Calculated properties

## SrPbSe2 (R-3m), (11-20) surface, 6.5 Å film
MS0 results
E<sub>vac</sub> − E<sub>VBM</sub>: 3.88 eV

## AsBiNa<sub>6</sub> (11-20) (P-6m2, #187), 13.1 Å thick film
hybrid DFT (HSE06) results
E<sub>vac</sub> − E<sub>VBM</sub>: 3.74 eV

## O<sub>3</sub>TiTl<sub>2</sub> (100) (Pnma, #62), 6.3 Å thick film
DFT (r2SCAN) results
E<sub>vac</sub> − E<sub>VBM</sub>: 5.36 eV

## GaNbO4 (Pnc2), (110) surface, 8.5 Å film
hybrid DFT (HSE06) results
E<sub>vac</sub> − E<sub>VBM</sub>: 9.34 eV

## K2NiF4-type Ca<sub>2</sub>O<sub>4</sub>Si (100), 5.3 Å thick film
DFT-LDA results
E<sub>vac</sub> − E<sub>VBM</sub>: 3.99 eV

## InO<sub>3</sub>Sc (11-20) (P6<sub>3</sub>/mmc, #194), 6.9 Å thick film
DFT (PBEsol) results
E<sub>vac</sub> − E<sub>VBM</sub>: 5.30 eV

## Ba2OHI, (100) film, about 12 Å thick (on the ordered crystal's own axes), with Pb for the outermost Ba
DFT (PBEsol) results
E<sub>vac</sub> − E<sub>VBM</sub>: 4.65 eV

## F<sub>2</sub>HLi (10-10) (R-3m, #166), 5.2 Å thick film
DFT (PBEsol) results
E<sub>vac</sub> − E<sub>VBM</sub>: 8.30 eV

## CoSeS (P213), (001) surface, 5.6 Å film
DFT (PBEsol) results
E<sub>vac</sub> − E<sub>VBM</sub>: 4.84 eV

## GaAl2P2Sb (Cm), (010) surface, 6.0 Å film
DFT (r2SCAN) results
E<sub>vac</sub> − E<sub>VBM</sub>: 5.54 eV

## Ca<sub>2</sub>CdSb<sub>2</sub> (010) (Pnma, #62), 9.2 Å thick film
DFT (r2SCAN) results
E<sub>vac</sub> − E<sub>VBM</sub>: 4.22 eV

## Cs<sub>2</sub>I<sub>4</sub>Mg (100) (I4/mmm, #139), 14.5 Å thick film
HSE03 results
E<sub>vac</sub> − E<sub>VBM</sub>: 5.61 eV

## O<sub>3</sub>SrV (010) (P2<sub>1</sub>/m, #11), 5.9 Å thick film
DFT (r2SCAN) results
E<sub>vac</sub> − E<sub>VBM</sub>: 3.35 eV

## AlAuS<sub>2</sub> (110) (P2/c, #13), 9.4 Å thick film
HISS results
E<sub>vac</sub> − E<sub>VBM</sub>: 6.71 eV

## BiBrPo (P3m1, #156), 2D slab, number of layers: 1
DFT-LDA results
remark: doubtful
E<sub>vac</sub> − E<sub>VBM</sub>: 5.78 eV

## Pb2CdSeTe2 (P3m1), (11-20) surface, 10.9 Å film
r²SCAN+rVV10+SOC results
E<sub>vac</sub> − E<sub>VBM</sub>: 5.04 eV

## wurtzite CdTe (10-10) (P6<sub>3</sub>mc, #186), 4.0 Å thick film
DFT (PBEsol) results
E<sub>vac</sub> − E<sub>VBM</sub>: 5.33 eV
lab value: CdTe (F-43m): ionisation energy 5.7 eV

## ordered Mg<sub>0.5</sub>Hg<sub>0.5</sub>S, slab model of the (010) surface, roughly 9 angstroms thick, using the ordered phase's crystallographic axes, outermost mercury atoms replaced by lead
DFT (r2SCAN) results
E<sub>vac</sub> − E<sub>VBM</sub>: 6.48 eV

## Sr5SnSe6 (C2/m), (010) surface, 19.6 Å film
hybrid DFT (HSE06) results
E<sub>vac</sub> − E<sub>VBM</sub>: 3.86 eV

## In2SeS (Pmn21), sheet, 3 layers
HISS results
E<sub>vac</sub> − E<sub>VBM</sub>: 6.49 eV

## PS<sub>4</sub>Sc, substitutional Sn impurity at the Sc site (Sn<sub>Sc</sub>) in a sheet, 1 out of 6
DFT (r2SCAN) results
E<sub>vac</sub> − E<sub>VBM</sub>: 5.87 eV

## α-NaS<sub>2</sub>Sb (001), 5.7 Å thick film
DFT (PBEsol) results
E<sub>vac</sub> − E<sub>VBM</sub>: 4.99 eV

## CaO<sub>3</sub>Zr (010) (Cmcm, #63), 5.2 Å thick film
r²SCAN+D3(BJ) results
E<sub>vac</sub> − E<sub>VBM</sub>: 3.31 eV

## Ba<sub>3</sub>F<sub>3</sub>N (010) (P2<sub>1</sub>/m, #11), 10.0 Å thick film
r²SCAN+D3(BJ)-ATM+SOC results
E<sub>vac</sub> − E<sub>VBM</sub>: 2.12 eV